Relaxed structures from a DFT study of an adlayer of Me-amd on Al/Cu-terminated θ-CuAl2(101)

They can include metastable forms and reference structures, such as a clean host or a free molecule. Learned potentials proposed many of the starting structures, and made any amorphous part.

A slab (Al48C16Cu24H36N8), relaxed in rev-vdW-DF2 with the first 30 atoms held:
132
Lattice="12.0884 0 0 -3.0221 11.6434 0 0 0 25" pbc="T T F"
Al 3.979 2.763 6
Al 10.023 2.763 6
Al 0.957 6.644 6
Al 7.001 6.644 6
Al -2.065 10.525 6
Al 3.979 10.525 6
Cu 0 1.254 6.348
Cu 6.044 1.254 6.348
Cu 3.022 5.135 6.348
Cu 9.066 5.135 6.348
Cu 0 9.016 6.348
Cu 6.044 9.016 6.348
Al 0.957 3.626 6.696
Al 7.001 3.626 6.696
Al 3.979 7.507 6.696
Al 10.023 7.507 6.696
Al 0.957 11.388 6.696
Al 7.001 11.388 6.696
Al 2.065 1.235 7.896
Al 8.11 1.235 7.896
Al -0.957 5.116 7.896
Al 5.088 5.116 7.896
Al 2.065 8.997 7.896
Al 8.11 8.997 7.896
Cu 3.022 3.607 8.244
Cu 9.066 3.607 8.244
Cu 0 7.488 8.244
Cu 6.044 7.488 8.244
Cu 3.022 11.369 8.244
Cu 9.066 11.369 8.244
Al 5.044 2.062 8.566
Al 11.089 2.059 8.558
Al 1.998 5.951 8.592
Al 8.072 5.956 8.609
Al -1.005 9.83 8.564
Al 5.063 9.858 8.596
Al 10.046 7.473 9.645
Al 0.997 3.529 9.736
Al 6.983 3.567 9.655
Al 3.967 7.464 9.662
Al 0.927 11.335 9.659
Al 7.004 11.361 9.658
Cu 2.956 9.83 10.099
Cu 3.007 2.024 10.174
Cu 8.984 2.071 10.234
Cu 6.016 5.948 10.222
Cu 9.042 9.789 10.201
Al 10.301 4.16 10.291
Cu -0.082 5.962 10.255
Al 1.018 0.386 10.48
Al 6.965 8.265 10.461
Al 6.924 0.632 10.556
Al 4.024 4.256 10.566
Al 0.733 8.434 10.668
Al 2.042 5.943 11.481
Al 11.111 1.806 11.614
Al 5.034 9.766 11.582
Cu 9.004 8.008 11.822
Cu 3.048 0.304 11.919
Cu 9.096 0.323 11.896
Cu 6.098 4.186 11.896
Cu 2.98 8.245 11.869
Cu 0.176 4.177 11.978
Al -1.177 9.771 12.033
Al 5.02 1.926 12.064
Al 8.474 3.69 12.205
Al 10.171 5.947 12.17
Al 4.568 6.411 12.305
Al 7.876 10.413 12.3
Al 2.184 10.787 12.279
Al 1.627 2.278 12.399
Al 7.436 6.22 12.452
N -1.263 5.17 13.857
H 0.098 6.757 13.892
N 5.12 1.727 14.047
N 9.286 3.417 13.966
H 0.534 9.114 14.015
N -1.462 9.741 14.011
H 7.838 1.917 14.124
H 4.193 3.594 14.062
N 2.755 11.136 14.117
N 8.337 10.204 14.18
N 4.717 6.336 14.262
H 2.637 6.409 14.261
H 3.368 9.146 14.252
N 7.033 6.578 14.36
H 6.277 10.408 14.413
C 10.29 4.111 14.505
C -0.274 5.979 14.575
H 9.017 7.19 14.554
C 5.534 0.663 14.737
C 8.681 2.311 14.713
C -0.2 9.534 14.721
C -2.541 10.023 14.743
C 4.679 2.913 14.777
H 9.386 1.478 14.869
H 0.594 5.386 14.905
C 3.245 10.017 14.918
C 3.45 6.254 14.986
C 5.851 6.426 14.969
C 7.17 10.338 15.053
H 0.222 10.483 15.098
H 5.526 3.472 15.219
C 8.209 6.812 15.198
H 4.23 10.222 15.374
H 3.292 5.267 15.46
H -0.72 6.48 15.456
H 3.946 2.669 15.565
H -0.14 3.403 15.639
H -0.3 8.826 15.561
H 8.279 2.642 15.689
H 8.57 5.886 15.686
H 7.044 9.467 15.72
H 2.545 9.733 15.726
H 7.196 11.253 15.672
C 10.9 3.701 15.82
H 3.355 7.035 15.76
H 8.02 7.564 15.981
C 5.729 0.745 16.233
C -2.381 10.16 16.241
H 10.382 2.857 16.281
H 6.673 0.268 16.529
H -1.173 4.537 16.536
C 5.792 6.349 16.479
H -1.503 10.782 16.469
H 5.74 1.778 16.592
H -2.213 9.178 16.714
H 8.834 10.616 16.714
H 4.92 0.209 16.76
H 4.946 5.739 16.812
H 6.711 5.916 16.891
H 5.67 7.353 16.922

A slab (Al48C20Cu24H45N10), relaxed in rev-vdW-DF2 with the first 30 atoms held:
147
Lattice="12.0884 0 0 -3.0221 11.6434 0 0 0 25" pbc="T T F"
Al 3.979 2.763 6
Al 10.023 2.763 6
Al 0.957 6.644 6
Al 7.001 6.644 6
Al -2.065 10.525 6
Al 3.979 10.525 6
Cu 0 1.254 6.348
Cu 6.044 1.254 6.348
Cu 3.022 5.135 6.348
Cu 9.066 5.135 6.348
Cu 0 9.016 6.348
Cu 6.044 9.016 6.348
Al 0.957 3.626 6.696
Al 7.001 3.626 6.696
Al 3.979 7.507 6.696
Al 10.023 7.507 6.696
Al 0.957 11.388 6.696
Al 7.001 11.388 6.696
Al 2.065 1.235 7.896
Al 8.11 1.235 7.896
Al -0.957 5.116 7.896
Al 5.088 5.116 7.896
Al 2.065 8.997 7.896
Al 8.11 8.997 7.896
Cu 3.022 3.607 8.244
Cu 9.066 3.607 8.244
Cu 0 7.488 8.244
Cu 6.044 7.488 8.244
Cu 3.022 11.369 8.244
Cu 9.066 11.369 8.244
Al 4.99 2.079 8.544
Al 11.005 2.056 8.528
Al 1.993 5.948 8.546
Al 8.057 5.91 8.549
Al -1.007 9.839 8.57
Al 5.118 9.96 8.679
Al 0.934 3.549 9.557
Al 6.91 3.604 9.641
Al 10.046 7.399 9.635
Al 3.97 7.563 9.567
Al 0.966 11.306 9.658
Al 7.181 11.462 9.836
Cu 5.886 5.923 10.085
Cu -0.024 5.852 10.217
Cu 8.8 1.886 10.301
Cu 2.979 2.047 10.259
Al 7.243 8.006 10.27
Cu 8.998 9.794 10.271
Cu 3.11 9.866 10.379
Al 9.992 4.135 10.473
Al 1.315 7.942 10.541
Al 0.703 0.657 10.641
Al 6.499 0.819 10.563
Al 3.811 4.432 10.57
Cu 5.322 10.924 11.195
Al -0.936 9.525 11.37
Al 8.092 5.626 11.546
Cu 2.884 0.213 11.842
Cu -0.066 3.907 11.79
Cu 3.91 6.537 11.816
Cu 9.131 7.916 11.899
Al 10.621 1.891 11.96
Cu 5.869 4.566 12.046
Al 4.841 2.277 12.093
Al 7.668 2.928 12.231
Al 1.633 5.652 12.235
Al 1.48 10.03 12.223
Al -1.325 6.176 12.273
Al 7.231 9.711 12.279
Al 1.912 2.727 12.4
Al 4.339 9.018 12.382
Al 6.13 7.039 12.658
H 6.171 0.503 13.65
H -2.269 10.21 13.696
H -0.14 0.558 13.823
N 10.145 1.608 13.867
H -0.303 8.691 13.942
N 4.554 1.791 13.988
N 8.167 2.821 14.115
N 8.046 9.131 14.06
N 1.664 9.332 14.068
N -1.004 5.912 14.178
N 1.316 6.053 14.172
H 3.291 6.686 14.226
N 3.946 9.587 14.243
N 2.417 2.642 14.291
H 9.009 5.701 14.274
H 6.729 4.286 14.396
H 5.823 10.466 14.374
C 11.108 0.73 14.513
C 5.536 0.837 14.487
N 6.549 7.418 14.542
C 9.337 9.656 14.514
C 9.172 2.099 14.634
H 0.482 3.323 14.656
C 0.374 9.109 14.699
H 7.629 11.401 14.748
C 3.533 2.086 14.788
C 0.164 5.952 14.837
H -2.092 8.821 14.786
C 2.751 9.457 14.83
C 9.879 5.64 14.946
C 2.551 6.25 14.918
H 2.007 11.602 14.899
C 7.324 3.6 15.02
H 5.237 5.861 14.963
C 7.445 8.31 14.951
C 4.992 10.206 15.044
H -0.072 10.052 15.07
C 1.364 2.999 15.233
H 6.203 1.253 15.259
H 2.981 5.297 15.284
H 11.521 1.152 15.441
H 9.902 4.627 15.381
H 9.265 10.33 15.387
C 5.813 6.618 15.515
H 0.425 8.391 15.529
H 4.644 11.142 15.512
H 6.607 2.994 15.601
H 7.914 4.196 15.733
H 9.72 6.362 15.766
H 2.435 6.934 15.772
H 5.377 9.551 15.846
H 1.068 2.15 15.872
H 1.671 3.821 15.899
C 9.214 1.85 16.129
H 5.097 7.227 16.099
H 6.477 6.087 16.217
H 9.468 0.805 16.348
C 3.594 1.744 16.259
C 0.116 5.87 16.35
C 2.672 9.526 16.341
C 7.805 8.438 16.415
H 2.995 0.839 16.47
H 4.619 1.556 16.595
H 8.255 2.078 16.605
H 9.987 2.476 16.609
H 8.798 8.007 16.627
H -0.412 4.956 16.663
H 1.694 9.229 16.73
H 7.855 9.498 16.703
H 2.866 10.555 16.689
H 1.108 5.859 16.806
H -0.45 6.716 16.773
H 3.442 8.889 16.799
H 3.177 2.556 16.869
H 7.079 7.939 17.063

A slab (Al48C20Cu24H45N10), relaxed in rev-vdW-DF2 with the first 30 atoms held:
147
Lattice="12.0884 0 0 -3.0221 11.6434 0 0 0 25" pbc="T T F"
Al 3.979 2.763 6
Al 10.023 2.763 6
Al 0.957 6.644 6
Al 7.001 6.644 6
Al -2.065 10.525 6
Al 3.979 10.525 6
Cu 0 1.254 6.348
Cu 6.044 1.254 6.348
Cu 3.022 5.135 6.348
Cu 9.066 5.135 6.348
Cu 0 9.016 6.348
Cu 6.044 9.016 6.348
Al 0.957 3.626 6.696
Al 7.001 3.626 6.696
Al 3.979 7.507 6.696
Al 10.023 7.507 6.696
Al 0.957 11.388 6.696
Al 7.001 11.388 6.696
Al 2.065 1.235 7.896
Al 8.11 1.235 7.896
Al -0.957 5.116 7.896
Al 5.088 5.116 7.896
Al 2.065 8.997 7.896
Al 8.11 8.997 7.896
Cu 3.022 3.607 8.244
Cu 9.066 3.607 8.244
Cu 0 7.488 8.244
Cu 6.044 7.488 8.244
Cu 3.022 11.369 8.244
Cu 9.066 11.369 8.244
Al 4.991 2.079 8.544
Al 11.005 2.056 8.528
Al 1.993 5.948 8.546
Al 8.058 5.912 8.549
Al -1.006 9.839 8.57
Al 5.117 9.959 8.679
Al 0.934 3.55 9.558
Al 6.91 3.605 9.641
Al 10.046 7.4 9.636
Al 3.97 7.562 9.569
Al 0.966 11.306 9.659
Al 7.181 11.463 9.836
Cu 5.887 5.923 10.085
Cu -0.023 5.852 10.218
Cu 8.801 1.887 10.301
Cu 2.979 2.048 10.259
Al 7.241 8.009 10.27
Cu 8.998 9.795 10.271
Cu 3.11 9.866 10.379
Al 9.993 4.135 10.473
Al 1.311 7.945 10.539
Al 0.703 0.658 10.641
Al 6.5 0.819 10.563
Al 3.811 4.433 10.569
Cu 5.323 10.922 11.195
Al -0.938 9.528 11.371
Al 8.093 5.628 11.544
Cu 2.884 0.215 11.843
Cu -0.065 3.908 11.792
Cu 3.914 6.536 11.819
Cu 9.129 7.917 11.9
Al 10.621 1.893 11.962
Cu 5.869 4.567 12.046
Al 4.843 2.277 12.091
Al 7.669 2.93 12.231
Al 1.635 5.654 12.235
Al 1.48 10.03 12.223
Al -1.325 6.177 12.272
Al 7.232 9.713 12.282
Al 1.913 2.727 12.401
Al 4.339 9.018 12.384
Al 6.133 7.04 12.661
H 6.173 0.504 13.648
H -2.271 10.217 13.698
H -0.139 0.564 13.828
N 10.144 1.612 13.87
H -0.304 8.697 13.943
N 4.558 1.793 13.987
N 8.166 2.826 14.116
N 8.046 9.134 14.063
N 1.664 9.335 14.069
N -1.005 5.915 14.178
N 1.315 6.056 14.172
H 3.29 6.691 14.228
N 3.947 9.588 14.244
N 2.421 2.647 14.292
H 9.008 5.707 14.274
H 6.723 4.287 14.395
H 5.822 10.47 14.374
C 11.108 0.736 14.517
C 5.54 0.839 14.485
N 6.55 7.42 14.545
C 9.336 9.661 14.516
C 9.172 2.105 14.636
H 0.487 3.326 14.659
C 0.374 9.112 14.7
C 3.539 2.091 14.788
C 0.163 5.955 14.837
H -2.091 8.827 14.786
C 2.751 9.459 14.831
H 7.629 11.408 14.754
C 9.878 5.646 14.946
C 2.55 6.254 14.919
H 2.011 11.606 14.9
C 7.322 3.604 15.02
H 5.234 5.867 14.966
C 7.447 8.312 14.954
C 4.992 10.208 15.044
H -0.071 10.056 15.072
C 1.369 3.003 15.235
H 6.209 1.256 15.256
H 2.981 5.301 15.285
H 11.521 1.16 15.445
H 9.899 4.634 15.384
H 9.264 10.334 15.39
C 5.812 6.622 15.518
H 0.424 8.394 15.53
H 4.643 11.142 15.515
H 6.608 2.997 15.604
H 7.911 4.204 15.73
H 9.719 6.37 15.765
H 2.433 6.938 15.772
H 5.379 9.552 15.844
H 1.075 2.154 15.874
H 1.676 3.825 15.9
C 9.213 1.857 16.131
H 5.099 7.232 16.103
H 6.475 6.088 16.22
C 3.605 1.757 16.261
C 0.115 5.873 16.35
C 2.672 9.53 16.342
H 9.463 0.81 16.35
C 7.808 8.441 16.417
H 3.006 0.853 16.479
H 4.63 1.569 16.594
H 8.257 2.089 16.608
H 9.99 2.479 16.61
H 8.81 8.03 16.624
H -0.414 4.96 16.663
H 1.695 9.227 16.731
H 7.838 9.502 16.709
H 2.859 10.559 16.689
H 1.108 5.86 16.806
H -0.45 6.72 16.773
H 3.446 8.897 16.8
H 3.191 2.573 16.868
H 7.094 7.926 17.066

A slab (Al48C20Cu24H45N10), relaxed in rev-vdW-DF2 with the first 30 atoms held:
147
Lattice="12.0884 0 0 -3.0221 11.6434 0 0 0 25" pbc="T T F"
Al 3.979 2.763 6
Al 10.023 2.763 6
Al 0.957 6.644 6
Al 7.001 6.644 6
Al -2.065 10.525 6
Al 3.979 10.525 6
Cu 0 1.254 6.348
Cu 6.044 1.254 6.348
Cu 3.022 5.135 6.348
Cu 9.066 5.135 6.348
Cu 0 9.016 6.348
Cu 6.044 9.016 6.348
Al 0.957 3.626 6.696
Al 7.001 3.626 6.696
Al 3.979 7.507 6.696
Al 10.023 7.507 6.696
Al 0.957 11.388 6.696
Al 7.001 11.388 6.696
Al 2.065 1.235 7.896
Al 8.11 1.235 7.896
Al -0.957 5.116 7.896
Al 5.088 5.116 7.896
Al 2.065 8.997 7.896
Al 8.11 8.997 7.896
Cu 3.022 3.607 8.244
Cu 9.066 3.607 8.244
Cu 0 7.488 8.244
Cu 6.044 7.488 8.244
Cu 3.022 11.369 8.244
Cu 9.066 11.369 8.244
Al 4.991 2.079 8.544
Al 11.005 2.056 8.529
Al 1.992 5.948 8.546
Al 8.058 5.911 8.549
Al -1.006 9.84 8.572
Al 5.116 9.958 8.678
Al 0.934 3.55 9.557
Al 6.91 3.604 9.641
Al 10.046 7.4 9.635
Al 3.97 7.562 9.569
Al 0.966 11.307 9.658
Al 7.178 11.462 9.831
Cu 5.887 5.923 10.085
Cu -0.024 5.851 10.218
Cu 8.799 1.886 10.301
Cu 2.979 2.047 10.26
Al 7.241 8.009 10.271
Cu 8.996 9.796 10.272
Cu 3.109 9.865 10.379
Al 9.992 4.134 10.473
Al 1.31 7.944 10.539
Al 0.7 0.659 10.64
Al 6.499 0.818 10.564
Al 3.812 4.432 10.569
Cu 5.322 10.92 11.194
Al -0.941 9.526 11.374
Al 8.091 5.627 11.543
Cu 2.881 0.213 11.841
Cu -0.067 3.905 11.791
Cu 3.913 6.535 11.819
Cu 9.127 7.917 11.9
Al 10.617 1.89 11.961
Cu 5.869 4.566 12.047
Al 4.842 2.277 12.092
Al 7.667 2.928 12.232
Al 1.633 5.652 12.232
Al 1.478 10.03 12.223
Al -1.327 6.178 12.271
Al 7.231 9.713 12.283
Al 1.914 2.73 12.401
Al 4.338 9.016 12.383
Al 6.132 7.039 12.66
H 6.175 0.507 13.65
H -2.274 10.214 13.705
H -0.14 0.561 13.825
N 10.144 1.609 13.869
H -0.307 8.693 13.942
N 4.556 1.792 13.987
N 8.166 2.822 14.116
N 8.04 9.134 14.066
N 1.662 9.332 14.068
N -1.006 5.913 14.176
N 1.314 6.053 14.17
H 3.289 6.687 14.226
N 3.945 9.587 14.243
N 2.419 2.645 14.291
H 9.007 5.705 14.271
H 6.721 4.281 14.398
H 5.816 10.477 14.37
C 11.108 0.733 14.515
C 5.538 0.838 14.486
N 6.546 7.418 14.546
C 9.332 9.657 14.521
C 9.171 2.1 14.635
H 0.485 3.324 14.658
C 0.372 9.109 14.7
C 3.536 2.088 14.788
C 0.162 5.953 14.835
H -2.096 8.82 14.787
C 2.749 9.455 14.83
H 7.63 11.404 14.752
C 9.876 5.644 14.944
C 2.55 6.249 14.917
H 2.009 11.602 14.896
C 7.322 3.6 15.021
H 5.233 5.863 14.963
C 7.442 8.31 14.956
C 4.989 10.21 15.042
H -0.073 10.053 15.072
C 1.366 3.001 15.235
H 6.203 1.254 15.26
H 2.98 5.295 15.28
H 11.521 1.157 15.442
H 9.898 4.632 15.381
H 9.263 10.327 15.397
C 5.812 6.616 15.517
H 0.422 8.39 15.528
H 4.636 11.142 15.515
H 6.611 2.992 15.608
H 7.912 4.202 15.73
H 9.718 6.369 15.762
H 2.433 6.931 15.772
H 5.381 9.555 15.841
H 1.072 2.151 15.873
H 1.673 3.823 15.9
C 9.213 1.852 16.13
H 5.1 7.223 16.107
H 6.477 6.079 16.214
H 9.467 0.807 16.349
C 3.6 1.75 16.26
C 0.113 5.871 16.348
C 2.67 9.522 16.34
C 7.803 8.434 16.42
H 3.003 0.844 16.473
H 4.625 1.565 16.595
H 8.255 2.08 16.607
H 9.987 2.477 16.609
H 8.806 8.025 16.625
H -0.416 4.957 16.661
H 1.699 9.206 16.73
H 7.829 9.494 16.717
H 2.845 10.554 16.69
H 1.105 5.859 16.805
H -0.453 6.718 16.771
H 3.453 8.898 16.797
H 3.181 2.563 16.868
H 7.09 7.914 17.065

A slab (Al48C20Cu24H45N10), relaxed in rev-vdW-DF2 with the first 30 atoms held:
147
Lattice="12.0884 0 0 -3.0221 11.6434 0 0 0 25" pbc="T T F"
Al 3.979 2.763 6
Al 10.023 2.763 6
Al 0.957 6.644 6
Al 7.001 6.644 6
Al -2.065 10.525 6
Al 3.979 10.525 6
Cu 0 1.254 6.348
Cu 6.044 1.254 6.348
Cu 3.022 5.135 6.348
Cu 9.066 5.135 6.348
Cu 0 9.016 6.348
Cu 6.044 9.016 6.348
Al 0.957 3.626 6.696
Al 7.001 3.626 6.696
Al 3.979 7.507 6.696
Al 10.023 7.507 6.696
Al 0.957 11.388 6.696
Al 7.001 11.388 6.696
Al 2.065 1.235 7.896
Al 8.11 1.235 7.896
Al -0.957 5.116 7.896
Al 5.088 5.116 7.896
Al 2.065 8.997 7.896
Al 8.11 8.997 7.896
Cu 3.022 3.607 8.244
Cu 9.066 3.607 8.244
Cu 0 7.488 8.244
Cu 6.044 7.488 8.244
Cu 3.022 11.369 8.244
Cu 9.066 11.369 8.244
Al 4.991 2.079 8.544
Al 11.005 2.056 8.528
Al 1.993 5.948 8.546
Al 8.056 5.909 8.549
Al -1.008 9.838 8.568
Al 5.12 9.961 8.679
Al 0.933 3.551 9.557
Al 6.91 3.603 9.644
Al 10.046 7.4 9.634
Al 3.971 7.564 9.565
Al 0.963 11.305 9.655
Al 7.184 11.464 9.839
Cu 5.884 5.921 10.087
Cu -0.025 5.856 10.215
Cu 8.795 1.885 10.303
Cu 2.978 2.049 10.259
Al 7.247 8 10.268
Cu 8.998 9.793 10.27
Cu 3.111 9.867 10.377
Al 9.987 4.136 10.471
Al 1.319 7.942 10.544
Al 0.706 0.653 10.638
Al 6.489 0.82 10.57
Al 3.809 4.431 10.573
Cu 5.32 10.931 11.193
Al -0.933 9.529 11.366
Al 8.089 5.621 11.551
Cu 2.886 0.218 11.842
Cu -0.071 3.914 11.787
Cu 3.901 6.541 11.814
Cu 9.131 7.915 11.899
Al 10.623 1.894 11.953
Cu 5.866 4.561 12.048
Al 4.831 2.275 12.109
Al 7.66 2.917 12.238
Al 1.628 5.655 12.238
Al 1.484 10.037 12.221
Al -1.329 6.174 12.271
Al 7.228 9.707 12.273
Al 1.901 2.728 12.396
Al 4.341 9.023 12.381
Al 6.123 7.037 12.653
H 6.148 0.507 13.685
H -2.27 10.211 13.686
H -0.137 0.548 13.797
N 10.151 1.603 13.858
H -0.292 8.686 13.941
N 4.532 1.799 14.007
N 8.053 9.117 14.049
N 8.165 2.802 14.122
N 1.67 9.342 14.066
N -1.012 5.915 14.178
N 1.307 6.064 14.174
H 3.283 6.696 14.229
N 3.953 9.593 14.243
N 2.393 2.654 14.291
H 9.003 5.687 14.268
H 6.675 4.215 14.412
H 5.849 10.429 14.381
C 11.116 0.721 14.494
C 5.503 0.839 14.514
N 6.551 7.41 14.536
C 9.342 9.649 14.502
C 9.182 2.091 14.633
H 0.459 3.343 14.64
C 0.38 9.116 14.696
H 7.636 11.393 14.73
C 3.505 2.097 14.798
C 0.154 5.963 14.838
H -2.08 8.816 14.765
C 2.757 9.469 14.83
C 9.872 5.63 14.942
C 2.542 6.264 14.921
C 7.456 8.296 14.941
H 1.965 11.605 14.916
C 7.32 3.571 15.033
H 5.228 5.864 14.954
C 5.004 10.201 15.044
H -0.074 10.061 15.055
C 1.336 3.021 15.225
H 6.16 1.248 15.299
H 2.969 5.312 15.293
H 11.54 1.138 15.42
H 9.903 4.615 15.372
H 9.268 10.316 15.38
C 5.814 6.611 15.508
H 0.434 8.408 15.534
H 4.673 11.154 15.491
H 6.653 2.953 15.657
H 7.908 4.213 15.707
H 9.704 6.347 15.765
H 2.424 6.952 15.771
H 1.035 2.178 15.869
H 1.643 3.847 15.885
H 5.363 9.55 15.862
C 9.248 1.849 16.128
H 5.108 7.223 16.101
H 6.476 6.068 16.202
H 9.485 0.8 16.348
C 3.553 1.76 16.27
C 2.677 9.547 16.34
C 0.103 5.89 16.351
C 7.827 8.421 16.402
H 2.944 0.861 16.479
H 4.573 1.564 16.616
H 8.306 2.099 16.625
H 10.045 2.461 16.587
H 8.85 8.059 16.591
H -0.42 4.975 16.67
H 1.683 9.308 16.727
H 7.809 9.479 16.708
H 2.933 10.562 16.685
H 1.095 5.889 16.811
H -0.469 6.736 16.767
H 3.407 8.865 16.801
H 3.137 2.578 16.874
H 7.147 7.864 17.053

A slab (Al48C20Cu24H45N10), relaxed in rev-vdW-DF2 with the first 30 atoms held:
147
Lattice="12.0884 0 0 -3.0221 11.6434 0 0 0 25" pbc="T T F"
Al 3.979 2.763 6
Al 10.023 2.763 6
Al 0.957 6.644 6
Al 7.001 6.644 6
Al -2.065 10.525 6
Al 3.979 10.525 6
Cu 0 1.254 6.348
Cu 6.044 1.254 6.348
Cu 3.022 5.135 6.348
Cu 9.066 5.135 6.348
Cu 0 9.016 6.348
Cu 6.044 9.016 6.348
Al 0.957 3.626 6.696
Al 7.001 3.626 6.696
Al 3.979 7.507 6.696
Al 10.023 7.507 6.696
Al 0.957 11.388 6.696
Al 7.001 11.388 6.696
Al 2.065 1.235 7.896
Al 8.11 1.235 7.896
Al -0.957 5.116 7.896
Al 5.088 5.116 7.896
Al 2.065 8.997 7.896
Al 8.11 8.997 7.896
Cu 3.022 3.607 8.244
Cu 9.066 3.607 8.244
Cu 0 7.488 8.244
Cu 6.044 7.488 8.244
Cu 3.022 11.369 8.244
Cu 9.066 11.369 8.244
Al 5.013 2.079 8.579
Al 11.076 2.082 8.554
Al 2.016 5.942 8.551
Al 8.055 5.928 8.587
Al -1 9.875 8.61
Al 5.043 9.856 8.633
Al 6.993 3.564 9.625
Al 9.994 7.512 9.625
Al 0.926 3.55 9.654
Al 3.927 7.45 9.652
Al 7.044 11.342 9.653
Al 0.976 11.375 9.658
Cu -0.098 5.949 10.109
Cu 9.034 2.032 10.208
Cu 5.966 5.942 10.204
Cu 2.974 9.864 10.211
Cu 2.96 2.008 10.27
Al 7.114 8.213 10.268
Cu 9.085 9.911 10.33
Al 4.063 4.317 10.492
Al 10.045 4.332 10.503
Al 0.833 8.262 10.51
Al 0.735 0.697 10.595
Al 6.814 0.668 10.621
Al 2.069 5.874 11.412
Al 8.059 5.771 11.631
Cu 9.115 0.272 11.83
Cu 8.973 8.057 11.836
Cu 2.865 0.135 11.855
Cu 6.137 4.184 11.888
Cu 0.014 4.381 11.902
Cu 3.05 8.072 11.867
Al 4.859 2.034 12.026
Al 11.03 2.126 11.963
Al 2.131 3.271 12.242
Al 5.391 7.426 12.151
Al 4.545 10.088 12.208
Al 8.122 2.905 12.334
Al -1.329 6.53 12.314
Al -1.133 9.465 12.291
Al 1.538 10.092 12.304
Al 7.18 9.756 12.389
H 0.433 0.74 13.766
H 4.632 5.408 13.847
H 0.967 7.412 13.751
N 10.811 1.927 13.938
N 2.307 9.011 13.919
H 6.134 0.74 13.982
N 4.434 1.923 13.985
N 5.801 7.14 14.017
N 2.646 3.383 14.116
N 8.687 2.838 14.205
N 7.209 8.983 14.239
N 4.197 10.3 14.161
H 10.721 4.73 14.329
H 1.325 4.979 14.267
N -1.28 6.808 14.269
N -1.037 9.135 14.303
H 8.733 10.366 14.447
H -0.533 11.152 14.426
H 5.849 11.545 14.368
C -0.09 1.325 14.542
C 1.667 7.825 14.48
H 6.746 3.497 14.552
C 5.115 6.009 14.637
C 5.315 0.995 14.668
C 9.844 2.381 14.729
C 3.535 2.574 14.716
H 2.423 7.052 14.687
C 3.247 9.568 14.722
C 6.563 7.939 14.772
H 4.802 0.052 14.932
H 0.622 2.081 14.904
C 1.884 4.312 14.941
C -1.218 7.968 14.939
C 10.632 5.577 15.029
C 5.087 11.077 15.011
C 7.677 3.356 15.122
C 8.1 9.748 15.095
C -0.744 10.315 15.113
H 5.805 5.347 15.183
H 4.323 6.336 15.337
H 11.749 0.651 15.373
H 1.121 8.034 15.414
H 7.956 4.341 15.543
H 9.638 5.522 15.511
H 7.577 0.235 15.55
H 5.75 1.425 15.583
H 1.135 3.818 15.591
H 2.54 4.922 15.586
H 8.766 9.111 15.688
H 0.151 10.172 15.747
H -0.688 5.444 15.812
H 5.6 10.448 15.754
H 7.562 10.425 15.786
H -1.578 10.623 15.772
H 7.472 2.671 15.963
C 3.508 2.386 16.217
C 10.032 2.394 16.23
C 6.712 7.618 16.243
C 3.196 9.325 16.212
H 7.465 6.822 16.383
H 3.608 1.322 16.475
H 11.093 2.395 16.502
C -1.302 7.904 16.452
H 3.559 8.312 16.457
H 2.163 9.389 16.587
H 9.565 1.507 16.696
H 2.578 2.759 16.657
H 4.347 2.917 16.701
H 9.565 3.278 16.681
H 5.769 7.242 16.662
H 9.899 7.333 16.764
H 7.025 8.487 16.832
H 3.806 10.044 16.766
H -0.431 7.369 16.868
H -1.345 8.891 16.919
